Simulation summary

1. Pt4Pd3Al (#12), point defect Cd_Al, site fraction 1/4: DFT-HSE06 density of states within about 0.4 eV of the Fermi level 0.740 states/eV per atom
2. NbO (Pm-3m), Rh substituting for Nb, 8.33% Rh: DFT-PBEsol density of states within about 0.4 eV of the Fermi level 0.431 states/eV per atom, spin polarisation near the Fermi level -4.03 %, net spin moment of the cell 1.006 μB, largest spin moment on one atom 0.738 μB
3. In3AlAs4 (#166), point defect Pb_In (site 2 of 2), site fraction 1/12: DFT-HSE06 density of states within about 0.4 eV of the Fermi level 0.402 states/eV per atom
4. tetragonal iron hemiboride, point defect Ag_Fe, site fraction 1/16: DFT-HSE06 density of states within about 0.4 eV of the Fermi level 0.282 states/eV per atom, spin polarisation near the Fermi level -10.37 %, net spin moment of the cell 38.9 μB, largest spin moment on one atom 2.969 μB
5. Ag8Au2Sn2Bi3Sb (#42): DFT-r2SCAN density of states within about 0.4 eV of the Fermi level 0.338 states/eV per atom
6. NbW4S8Se2 (#8), neutral point defect W_Se (site 1 of 2), 30-site supercell: GFN1-xTB (tight binding) (remark: doubtful: the average over energy may be far from the value at the Fermi level itself, and can even change the other way) density of states within about 0.4 eV of the Fermi level 0.381 states/eV per atom
7. L12 PdCu3 (Pm-3m), Cr substituting for Pd, 1 in 8: DFT-PBEsol density of states within about 0.4 eV of the Fermi level 0.421 states/eV per atom, spin polarisation near the Fermi level 8.99 %, net spin moment of the cell 4.363 μB, largest spin moment on one atom 3.283 μB
8. Ag2SnSb (#11), neutral point defect V_Ag (site 2 of 2), 32-site supercell: HISS density of states within about 0.4 eV of the Fermi level 0.304 states/eV per atom
9. Bi3Te4, point defect I_Te (6-fold site) in a sheet, 25% I-doped: MS1 (remark: doubtful) density of states within about 0.4 eV of the Fermi level 0.555 states/eV per atom
10. Ta5Nb2C7 (#166), point defect B_C (site 2 of 4), 14.3% B-doped: DFT-r2SCAN density of states within about 0.4 eV of the Fermi level 0.312 states/eV per atom
11. Ca2Pd3Sb2 (C2/m), neutral Pd vacancy (6-fold site), 28-atom cell: DFT-HSE06 density of states within about 0.4 eV of the Fermi level 0.333 states/eV per atom
12. CuNiAl3 (#63): DFT-PBEsol density of states within about 0.4 eV of the Fermi level 0.398 states/eV per atom, highest zone-centre vibration of the computed cell 356.2 cm⁻¹
13. Sc5AsSe4 (Immm): DFT (LDA) density of states within about 0.4 eV of the Fermi level 0.580 states/eV per atom
14. Zr2NbSb (#123): N12 density of states within about 0.4 eV of the Fermi level 0.673 states/eV per atom
15. MoNiAl10 (#148), point defect Rh_Ni, site fraction 1/4: HSEsol density of states within about 0.4 eV of the Fermi level 0.373 states/eV per atom
16. IrSn (P-3m1), V substituting for Sn, 1 in 18: DFT-PBEsol density of states within about 0.4 eV of the Fermi level 0.428 states/eV per atom